{"formula": "glassy InGaZnO4", "case": "O atom (neighbours Zn at 1.87 Å (which has 4 O), In at 2.07 Å (6 O), In at 2.18 Å (5 O), In at 2.60 Å (6 O)), defect-free, quenched sample 2, 1 eV broadening, energy scale calibrated to ZnO's measured peak", "xc": "r2SCAN with a full core hole", "remark": "such values missed their lab check; a learned potential made the glass", "oxygen K-edge XAS onset (0.25 Mb cross-section threshold) [eV]": 531.76, "intensity-weighted mean energy of the O K-edge absorption (528–548 eV) [eV]": 538.51, "position of the 1st of 2 absorption peaks at the O K edge [eV]": 533.3, "O K-edge absorption peak energy (2nd of 2 peaks) [eV]": 538.5}